crystal, case, theory, remark, result
surface reaction CHC_ads → C2_ads + H_ads on Ru(0001) with 5.9 × 10¹⁴ cm⁻² of preadsorbed N, 1.02 nm² cell, harmonic transition-state theory on optB88-vdW//rev-vdW-DF2, "the same calculation in rev-vdW-DF2 missed its lab check on clean surfaces' barriers; the layer rearranges into a higher form than its reference, and a lower one may exist", "log10 k_fwd (s⁻¹) at 200 °C -4.4; log10 k_fwd (s⁻¹) at 300 °C -1.3; log10 k_fwd (s⁻¹) at 400 °C 0.9; log10(k_rev/s⁻¹) at 300 °C, per site at unit coverages 4.1"
reaction Rh(C2H4)2(acac)* → Rh(C2H4)2* + acac* on Rh(211) precovered with 11.2 B per nm², "1.78 nm² cell, acac: acetylacetonate", harmonic transition-state theory on RPBE//rev-vdW-DF2, "DFT didn't follow the whole path; may be too fast, as any rise to the separated fragments isn't counted", log10 k_fwd (s⁻¹) at 200 °C 6.5; log10 k_fwd (s⁻¹) at 300 °C 7.7; log10 k_fwd (s⁻¹) at 400 °C 8.6; log10 of the fraction of gas-phase collisions with the surface that lead to reaction at 300 °C -13.6
surface reaction MoO2I2(ads) + Zn(ads) → MoO2I(ads) + ZnI(ads) on Mo(110), -, harmonic transition-state theory on r2SCAN+rVV10//rev-vdW-DF2, "the same calculation in rev-vdW-DF2 missed its lab check on barriers; the barrier may be too low, as DFT didn't follow the whole path", "log10(kf/s⁻¹) at 200 °C, per site at unit coverages 1.3; log10(kf/s⁻¹) at 300 °C, per site at unit coverages 3.3; log10(kf/s⁻¹) at 400 °C, per site at unit coverages 4.7"
the reaction CH3CHCH3* → CH3CCH3* + H* on Si/Ti-terminated C54-TiSi2(131) (axes a < b < c), -, harmonic transition-state theory on rev-vdW-DF2, this method missed its lab check on barriers, "log10 k_fwd (s⁻¹) at 200 °C 6.4; log10 k_fwd (s⁻¹) at 300 °C 7.5; log10 k_fwd (s⁻¹) at 400 °C 8.3; log10(k_rev/s⁻¹) at 300 °C, per site at unit coverages 8.2"
"surface reaction SiI3CH2CHCH2_ads → CH2CHCH2_ads + SiI3_ads on NiSi2(111), Si termination", -, harmonic transition-state theory on rev-vdW-DF2, "this method missed its lab check on barriers; only an estimate, as no saddle converged", "log10 k_fwd (s⁻¹) at 200 °C 3.0; log10 k_fwd (s⁻¹) at 300 °C 5.0; log10 k_fwd (s⁻¹) at 400 °C 6.5; log10(k_rev/s⁻¹) at 300 °C, per site at unit coverages -1.1; log10 of the fraction of gas-phase collisions with the surface that lead to reaction at 300 °C -3.9"
CH3NH2* dissociation to CH3NH* + H* at the (111) surface of iridium, -, harmonic transition-state theory on rev-vdW-DF2, this method missed its lab check on barriers, "log10 k_fwd (s⁻¹) at 200 °C 2.4; log10 k_fwd (s⁻¹) at 300 °C 4.3; log10 k_fwd (s⁻¹) at 400 °C 5.6; log10(k_rev/s⁻¹) at 300 °C, per site at unit coverages 5.9; log10 of the fraction of gas-phase collisions with the surface that lead to reaction at 300 °C -0.3"